Computed values

compound & space group & case & theory & remark & result \\
\hline
LaNi$_{6}$Ge$_{4}$ & #187 & indium on the germanium site (InGe) (9-fold site), 1 out of 12 & DFT (PBEsol) & - & density of states N(E) averaged over approximately E$_{F}$ ± 0.4 eV 0.594 states/eV per atom \\
K$_{2}$RuBr$_{6}$ & #12 & (001)-oriented surface, t$_{film}$ = 11.8 Å & PBEsol+DMFT & - & largest paramagnetic-state d-shell local moment at long times 1.755 Bohr magnetons; max. d-shell μ$_{inst}$ 2.146 Bohr magnetons \\
Ca2MgAu & P4/mmm & (110) surface, 5.1 Å film & HSE06 hybrid DFT & - & theoretical band gap 0.00 eV \\
CaLa$_{2}$As$_{2}$ & #127 & (100)-oriented surface, t$_{film}$ = 8.0 Å & r2SCAN meta-GGA & - & surface energy γ 1.29 J/m^2 \\
CuAsF$_{5}$ & #15 & atomically thin sheet, layer number N = 1 & HSEsol & not the ground state & magnetization M 0.14 Bohr magnetons per atom \\
Sr2TeH2 & I4/mmm & - & PBEsol+D3 & doubtful: it includes the strain energy of another functional's geometry & formation energy per atom -1.07 eV per atom \\
BaSr2Fe2PbO9 & P-3m1 & - & TM & - & density of states N(E) averaged over approximately E$_{F}$ ± 0.4 eV 0.215 states/eV per atom; spin polarization around the Fermi energy -14.15 %; max. atomic spin moment m$_{s}$ 3.231 Bohr magnetons \\
NbMo$_{4}$SSe$_{9}$ & #8 & atomically thin sheet, layer number N = 1 & HSE06+D3(BJ) & - & theoretical band gap 0.00 eV \\
Y$_{2}$Pt$_{6}$Al & #12 & - & PET-MAD-S 1.6 (machine-learned potential) & without LO-TO splitting & highest-frequency Γ mode without LO–TO splitting 427 cm⁻¹ \\
ordered Cd$_{0.4}$Hg$_{0.4}$Zn$_{0.2}$S & #8 & (010)-oriented surface, t$_{film}$ = 4.1 Å & HSE06 hybrid DFT & - & theoretical band gap 2.71 eV \\
V$_{2}$Cr$_{3}$ & #139 & neutral chromium-on-vanadium antisite defect ($\mathrm{Cr_{V}}$), 25-atom supercell, V-rich conditions & AM05 & doubtful: it includes the strain energy of another functional's geometry & ΔE$_{f}$ 0.33 eV \\
Hf$_{3}$SnSe$_{8}$ & #10 & - & HSE06+D3(BJ) & - & theoretical maximum gap around the Fermi energy 0.486 eV; theoretical E$_{LUMO}$ − E$_{HOMO}$ 0.486 eV \\
AuSb3Se3 & P21/m & Sn substituting for Sb (next to 2 Au and 3 Se), 1 in 12 & r2SCAN meta-GGA & - & density of states N(E) averaged over approximately E$_{F}$ ± 0.4 eV 0.321 states/eV per atom \\
Sc$_{3}$PtGa$_{2}$Al$_{3}$ & #189 & (10$\bar{1}$0)-oriented surface, t$_{film}$ = 17.3 Å & r2SCAN meta-GGA & - & theoretical band gap 0.00 eV \\
YCu$_{4}$Ga$_{6}$ & #187 & - & DFT-LDA & - & formation energy per atom -0.26 eV per atom \\
Cs$_{5}$CuBi$_{2}$ & #166 & (11$\bar{2}$0)-oriented surface, t$_{film}$ = 9.7 Å & HISS+SOC & doubtful & ionisation energy 2.00 eV \\
MgAg2TiSe4 & I-4 & (100) surface, 8.9 Å film & r2SCAN meta-GGA & - & conduction band minimum below the vacuum level 4.84 eV \\
NaLaHf$_{2}$O$_{6}$ & #44 & niobium on the hafnium site (NbHf), 1 out of 8 & r2SCAN+D3(BJ)-ATM & - & total spin moment per cell 1 Bohr magnetons; max. atomic spin moment m$_{s}$ 0.466 Bohr magnetons \\
In$_{4}$SiS$_{4}$ & #9 & oxygen on the sulfur site (OS) (site 3 of 4), 1 out of 16 & MS-B86bl & - & theoretical maximum gap around the Fermi energy 0.438 eV; theoretical E$_{LUMO}$ − E$_{HOMO}$ 0.438 eV \\
In$_{7}$As$_{3}$Sb$_{4}$ & #160 & - & PET-OMat-S (machine-learned potential) & - & bulk modulus K 40 GPa \\
AlB$_{4}$P$_{3}$As$_{2}$ & #160 & antimony on the phosphorus site (SbP) (site 1 of 3), 1 out of 12 & DFT-LDA & doubtful: it includes the strain energy of another functional's geometry & substitutional energy 1.70 eV \\
BaPd$_{2}$Au & #166 & (11$\bar{2}$0)-oriented surface, t$_{film}$ = 6.9 Å & HISS & - & theoretical band gap 0.00 eV \\
Nb$_{15}$In & #221 & neutral niobium vacancy defect (VNb) (site 2 of 4), 32-atom supercell, Nb-rich conditions & SevenNet-0 (machine-learned potential) & - & ΔE$_{f}$ 2.55 eV \\
TaV$_{2}$W$_{3}$ & #123 & - & r2SCAN-L & - & density of states N(E) averaged over approximately E$_{F}$ ± 0.2 eV 0.836 states/eV per atom \\
Hf$_{3}$ZrCN$_{2}$ & #160 & - & DFT-LDA & - & density of states N(E) averaged over approximately E$_{F}$ ± 0.4 eV 0.486 states/eV per atom \\
ZnGeO3 & Pnma & (001) surface, 10.0 Å film & HSE06 hybrid DFT & - & theoretical band gap 3.15 eV \\
In4GaN5 & Imm2 & (100) surface, 5.2 Å film & DFT (PBEsol) & - & surface energy γ 1.53 J/m^2 \\
MnS$_{2}$O$_{6}$F$_{2}$ & #147 & atomically thin sheet, 3-layer-thick film & PBEsol+DMFT & - & largest paramagnetic-state d-shell local moment at long times 4.862 Bohr magnetons; max. d-shell μ$_{inst}$ 4.876 Bohr magnetons \\
Ag$_{2}$GeSbS$_{4}$ & #31 & (110)-oriented surface, t$_{film}$ = 10.3 Å & HISS & - & conduction band minimum below the vacuum level 3.25 eV \\
Nb9Mo7 & Pm-3m & W substituting for Nb (next to 8 Nb), 1 in 18 & DFT (PBEsol) & - & density of states N(E) averaged over approximately E$_{F}$ ± 0.4 eV 0.686 states/eV per atom \\
RuRhPtAl$_{3}$ & #38 & (010)-oriented surface, t$_{film}$ = 4.2 Å & DFT-LDA & doubtful: it includes the strain energy of another functional's geometry & surface energy γ 2.54 J/m^2 \\
ScNi$_{4}$As$_{2}$ & #136 & zirconium on the scandium site (ZrSc), 1 out of 4 & r2SCAN+rVV10 & - & substitutional energy 0.24 eV \\